amorphous SiO2 with 4.1 OH per nm², reaction O-H* + Ru(EtCp)(dmpd) → O-Ru(EtCp)* + Hdmpd (Ru(EtCp)(dmpd) = (2,4-dimethylpentadienyl)(ethylcyclopentadienyl)ruthenium) at a full inhibitor layer of acetic acid (bound by AcOH + OH* → C2H3O2* + H2O; 3.4 per nm²), 1.45 nm² cell, gas at 10 Pa / transition-state theory on ωB97M-V//r2SCAN+rVV10 (remark: not checked against measurements; crowded by its periodic images; from a constrained structure, not a true saddle; one patch of a glass that a learned potential made; the slab has a lower form; with estimated vibrations) / Arrhenius activation energy at 250 °C, relative to the adsorbed state: 1.78 eV / lg(k/s⁻¹) for the reaction starting from the adsorbed state, 250 °C: -3.8
structural model 2 of the SiO2 film on Si3N4, O atom (bonded to 2 Si at 1.67 to 1.68 Å with an angle of 114°; 2.5 Å from the defect's centre; 2.0 Å into the amorphous Si3N4 from the interface) at a Si dangling bond (backed by three N) (charge -1; 2.5 Å into the amorphous Si3N4 from the interface) in a stack / HSE06 ΔSCF (remark: atoms' shifts narrowly missed their lab check; one small model of the interface) / O 1s chemical shift relative to the same atom in the absence of the defect: -1.27 eV